Calculated properties

## H-terminated Si$_{0.5}$Ge$_{0.5}$(100)-(2×1) (one H per dimer atom) after addition of 3.3 HCl per nm², recoil ejection of SiCl3 from the surface, COM kick to SiCl$_3$ along the outward normal, 1 Si-Ge bond to slab, group's Si at depth 1.19 Å from topmost atom, A$_{cell}$ = 1.22 nm², T = 0 K
r²SCAN+rVV10 on r²SCAN geometries results
remark: not checked against measurements
energy cost of removing a neutral SiCl$_3$ group with both fragment and surface held rigid: 3.05 eV

## ML WS$_2$, recoil ejection of S from the surface, outermost S atom with 3 S-W bonds to the surface, recoil along the outward surface normal, 1.39 nm² cell, 0 K
RPBE on r²SCAN geometries results
remark: not checked against measurements
energy to remove a neutral S atom to infinity without relaxation: 5.58 eV

## Si(111), with one H on each top Si atom, then modified (added HF: 0.9 per nm²), recoil ejection of F from the surface, kick along the outward normal to the F atom, which has 1 F-Si bond to the surface and is outermost, 1.15 nm² cell at 0 K
HSE06 on r²SCAN geometries results
remark: the same calculation in r2SCAN missed its lab check on differences between elements' cohesive energies
energy to remove a neutral F atom to infinity without relaxation: 5.71 eV

## β-Si3N4(0001) with 6.0 F and 6.0 NH per nm², recoil ejection of H from the surface, momentum imparted along the outward normal to H lying 0.45 Å below the uppermost atom and held to the surface by 1 H-N bond, 1.50 nm² surface cell at 0 K
r²SCAN+rVV10 on r²SCAN geometries results
remark: not checked against measurements
energy to remove a neutral H atom to infinity without relaxation: 5.05 eV

## α-quartz SiO2(0001) with 9.7 geminal silanols per nm², then modified (added HCl: 4.2 per nm²), recoil ejection of H3O from the surface, kick along the outward normal to the group H3O as a whole, which has no covalent bonds to the surface and whose O is outermost, 1.44 nm² cell at 0 K
r²SCAN results
remark: not checked against measurements; it's an ion on the surface but leaves neutral, so this includes moving an electron
energy cost of removing a neutral H$_3$O group with both fragment and surface held rigid: 6.49 eV

## amorphous HfO2 with 6.7 OH per nm², recoil ejection of OH from the surface, COM kick to OH along the outward normal, 1 O-Hf bond to slab, group's O at depth 0.54 Å from topmost atom, A$_{cell}$ = 1.19 nm², T = 0 K
HSE06 on r²SCAN geometries results
remark: not checked against measurements; a learned potential made the glass
energy cost of removing a neutral OH group with both fragment and surface held rigid: 5.81 eV

## F/W(110) at a coverage of 3.5 atoms/nm², recoil ejection of F from the surface, outermost F atom with 2 F-W bonds to the surface, recoil along the outward surface normal, 0.85 nm² cell, 0 K
r²SCAN results
remark: this method missed its lab check on differences between elements' cohesive energies
energy to remove a neutral F atom to infinity without relaxation: 5.26 eV